{"compound": "Rb₂CeNpS₆", "space_group": "Fm3̄m", "method": "r2SCAN+rVV10", "heat of formation [eV per atom]": -1.6}
{"compound": "Sc3AuAl3Si2", "space_group": "P-62m", "method": "r2SCAN meta-GGA", "CIELAB lightness": 78, "a*": -3, "color parameter b*": 0.00, "chroma C*": 4}
{"compound": "C28H32Cl2MnN8O2", "space_group": "P-1", "method": "r2SCAN+rVV10", "stiffness coefficient c44 [GPa]": 7.8, "stiffness coefficient c55 [GPa]": 7.4, "stiffness coefficient c66 [GPa]": 5.3, "stiffness coefficient c14 [GPa]": -0.6, "stiffness coefficient c15 [GPa]": -0.8, "stiffness coefficient c16 [GPa]": -0.6}
{"compound": "Mg₄CuZn", "space_group": "I422", "method": "r2SCAN meta-GGA", "shortest Cu–Zn bond length [Å]": 2.58, "shortest Mg–Cu bond length [Å]": 2.77}
{"compound": "Y₁₂Al₇Ge", "space_group": "I4/mcm", "method": "r2SCAN meta-GGA", "heat of formation [eV per atom]": -0.5}
{"compound": "LaTe2O5Br", "space_group": "I4/mmm", "method": "r2SCAN+rVV10", "me* (∥ ab) [m_e]": 0.46, "effective electron mass in the c direction [m_e]": 1.9}
{"compound": "TiNiB₃", "space_group": "Cmcm", "method": "r2SCAN meta-GGA", "heat of formation [eV per atom]": -0.7}
{"compound": "YbMnSb₂", "space_group": "P4/nmm", "method": "r2SCAN meta-GGA", "barycentre of the filled part of the Sb 5s band referenced to the Fermi energy [eV]": -9.56, "n(Sb 5p) per atom summed over filled states": 3.7, "barycentre of the filled part of the Sb 5p band referenced to the Fermi energy [eV]": -2.97}
{"compound": "EuZnB₅O₁₀", "space_group": "P2₁/c", "method": "r2SCAN meta-GGA", "shortest B–O bond length [Å]": 1.34, "shortest Zn–O bond length [Å]": 2.03, "shortest Eu–O bond length [Å]": 2.29}
{"compound": "NbNi₂TeSe₂", "space_group": "P2₁/m", "method": "r2SCAN+rVV10", "interband imaginary permittivity ε″ at 0.5 eV": 23, "interband imaginary permittivity ε″ at 0.75 eV": 13, "interband imaginary permittivity ε″ at 1 eV": 11, "interband imaginary permittivity ε″ at 1.25 eV": 10, "interband imaginary permittivity ε″ at 1.5 eV": 11, "interband imaginary permittivity ε″ at 2 eV": 14}
{"compound": "SrY₂Se₄", "space_group": "Pnma", "method": "r2SCAN+rVV10", "electron effective mass mn* (density of states) [m_e]": 0.61, "effective conduction band density of states (300 K) [cm⁻³]": 1.2e+19, "energy difference between the first and second conduction bands [eV]": 0.22, "effective mass (holes) [m_e]": 0.74, "hole density-of-states effective mass [m_e]": 1.2, "Nv at 300 K [cm⁻³]": 3.2e+19}
{"compound": "Zr3NbSn2C2", "space_group": "P3m1", "method": "r2SCAN meta-GGA", "DOS at EF with SOC [per eV per atom]": 0.48}
{"compound": "Mg₈Ru", "space_group": "I4/mmm", "method": "r2SCAN meta-GGA", "heat of formation [eV per atom]": 0.0}
{"compound": "ScPd₄Zn₅", "space_group": "P4/mmm", "method": "r2SCAN meta-GGA", "remark": "elastically unstable", "density [g/cc]": 8.97}
{"compound": "CaPd2Al10", "space_group": "Cmcm", "method": "r2SCAN meta-GGA", "plasma frequency ωp [eV]": 3.80, "rms electron group velocity at EF [×10⁵ m/s]": 5.25, "product of electrical resistivity ρ and carrier mean free path λ [×10⁻¹⁶ Ω m²]": 19.5, "min. plasma freq. [eV]": 2.70, "max. plasma freq. [eV]": 4.48, "resistivity × MFP along the best axis [×10⁻¹⁶ Ω m²]": 14.7}
{"compound": "Y₃Ga₉Al₂", "space_group": "Immm", "method": "r2SCAN meta-GGA", "avg. Bader charge (Y) [e]": 1.57, "avg. Bader charge (Ga) [e]": -0.67, "avg. Bader charge (Al) [e]": 0.67}
{"compound": "Rb₂PbO₃", "space_group": "Pnma", "method": "r2SCAN meta-GGA", "modulus of rigidity (G) [GPa]": 18.2, "Young modulus [GPa]": 48.0, "Poisson's ratio (μ)": 0.32, "density [g/cc]": 5.79, "K [GPa]": 43.1, "elastic anisotropy index Aᵁ": 1.3, "experiment": "density 5.69 g/cm³ (directly measured, not X-ray density)"}
{"compound": "Li₅Ni₃Sn₂O₁₀", "space_group": "P1̄", "method": "r2SCAN+U", "shortest Ni–O bond length [Å]": 1.94, "shortest Li–O bond length [Å]": 1.97, "shortest Sn–O bond length [Å]": 2.01}
{"compound": "Ca₃Ga₂Sn₂", "space_group": "C2/m", "method": "r2SCAN meta-GGA", "DOS at EF [per eV per atom]": 0.30}
{"compound": "Li₂BaAsP", "space_group": "I4mm", "method": "r2SCAN meta-GGA", "electronic band gap at the r2SCAN level without SOC [eV]": 0.54}
{"compound": "Nd₄Sb₃", "space_group": "I4̄3d", "system": "Mössbauer hyperfine parameters of 121Sb", "method": "r2SCAN+rVV10", "Sb Mössbauer isomer shift with respect to InSb [mm/s]": 1.41, "signed quadrupole coupling constant (QCC) of Sb [mm/s]": -3.52, "electric field gradient Vzz at Sb [×10²¹ V/m²]": 8.03, "asymmetry parameter of the electric field gradient at Sb": 0.00}
{"compound": "Ag2PbPdBr8", "space_group": "P2/m", "method": "r2SCAN+rVV10", "barycentre of the filled part of the Pd 4d band referenced to the Fermi energy [eV]": -3.59, "n(Br 4p) per atom summed over filled states": 5.3, "barycentre of the filled part of the Br 4p band referenced to the Fermi energy [eV]": -2.41}
{"compound": "RuSnSb6", "space_group": "C2/m", "method": "r2SCAN+rVV10", "electric field gradient Vzz at Ru [×10²¹ V/m²]": -1.64, "asymmetry parameter of the electric field gradient at Ru": 0.71, "absolute value of eQV_zz/h at the ruthenium nucleus [MHz]": 18.3, "highest ν_NQR(Ru) [MHz]": 5.08, "electric field gradient Vzz at Sn [×10²¹ V/m²]": -3.38, "asymmetry parameter of the electric field gradient at Sn": 0.97}
{"compound": "Sc2CuZn2", "space_group": "C2/m", "method": "r2SCAN meta-GGA", "interband imaginary permittivity ε″ at 0.5 eV": 102, "interband imaginary permittivity ε″ at 0.75 eV": 54, "interband imaginary permittivity ε″ at 1 eV": 37, "interband imaginary permittivity ε″ at 1.25 eV": 28, "interband imaginary permittivity ε″ at 1.5 eV": 20, "interband imaginary permittivity ε″ at 2 eV": 11}